- ScRhNiCd (space group F-43m): HSE06 formation enthalpy -0.57 eV per atom
- SrMg2As2 (space group I4/mmm): PET-MAD-S 1.6 (machine-learned potential) formation enthalpy -1.04 eV per atom
- TiTaCu₂ (space group P2/m): LDA (remark: doubtful: it includes the strain energy of another functional's geometry) formation enthalpy 0.20 eV per atom
- Sr₂Lu₂AgAuS₆ (space group Amm2): MS0 formation enthalpy -1.65 eV per atom
- chalcopyrite ZnSiAs2 (space group I-42d): PET-MAD-S 1.6 (machine-learned potential) formation enthalpy -0.28 eV per atom [lab value: formation enthalpy -92.9 kJ/mol]
- W₂IrCo (space group I4/mmm): HSE06 (remark: doubtful: it includes the strain energy of another functional's geometry) formation enthalpy 0.07 eV per atom
- PbSnSeTe (space group R3m): PET-OMAD-S (machine-learned potential) formation enthalpy -0.40 eV per atom
- Zn₅Cu₃ (space group P4/mmm): PET-OMAD-S (machine-learned potential) (remark: doubtful: it relaxed to a cell whose proportions differ from the given one's by over 8%) formation enthalpy -0.09 eV per atom
- Ni₃PtAl₈ (space group Pm-3m): HSE06 formation enthalpy -0.60 eV per atom
- Pb₆S₂TeSe₃ (space group Cm): PBEsol formation enthalpy -0.51 eV per atom
- CsSiO₆I (space group P312): HSE06 formation enthalpy -1.37 eV per atom
- CePdBi (space group P6₃/mmc): PBEsol formation enthalpy -0.70 eV per atom
- ZrAgGa (space group F-43m): HSE06 (remark: doubtful: it includes the strain energy of another functional's geometry) formation enthalpy -0.14 eV per atom
- Pt₃Se₆S₂ (space group P1): HSE06 formation enthalpy -0.19 eV per atom
- NiPdAu₂In₈ (space group I4/mmm): HSE06 formation enthalpy -0.32 eV per atom
- AuScTe₂ (space group I-42d): SOGGA formation enthalpy -0.46 eV per atom
- CsSnSbBr₆ (space group P312): PBEsol formation enthalpy -1.08 eV per atom
- Ti₂VGe₂Si₄ (space group C222): MACE-MPA-0 (machine-learned potential) formation enthalpy -0.46 eV per atom
- Ag₂ZnSnTe₄ (space group I-4): HSE06 formation enthalpy -0.34 eV per atom
- Zr2SSe2Te (space group P3m1): HSE06 (remark: doubtful: it includes the strain energy of another functional's geometry) formation enthalpy -1.47 eV per atom
- InSi5 (space group P4/mmm): PBEsol formation enthalpy 0.34 eV per atom
- Hf5AlC2 (space group P-6m2): OFR2 (remark: doubtful: it includes the strain energy of another functional's geometry) formation enthalpy -0.68 eV per atom
- WMo₂ (space group P4/mmm): HSE06 (remark: doubtful: it includes the strain energy of another functional's geometry) formation enthalpy 0.00 eV per atom
- Ir7Cd (space group Fm-3m): r2SCAN formation enthalpy 0.11 eV per atom
- Mg₂CdHgZn₂Te₆ (space group P2): HSE06 formation enthalpy -0.56 eV per atom
- SiP (space group P6₃mc): r²SCAN+D3(BJ) formation enthalpy 0.06 eV per atom [lab value: SiP (Cmc21): formation enthalpy -62 kJ/mol (298 K, relative to white phosphorus)]
- In₃GaAsSb₃ (space group R3m): PBEsol formation enthalpy -0.09 eV per atom
- CaZn₃Se₄ (space group R3m): HSE06 formation enthalpy -1.07 eV per atom
- Cs₂TeO₃ (space group P321): r2SCAN formation enthalpy -1.62 eV per atom
- PdMn₃B₂ (space group Fmm2): r²SCAN+rVV10 formation enthalpy -0.18 eV per atom
- BaMgCu2V2O8 (space group P-3): r²SCAN+D3(BJ)-ATM formation enthalpy -2.41 eV per atom
- HfMo2TiN2 (space group Pm): r²SCAN+SOC formation enthalpy -0.94 eV per atom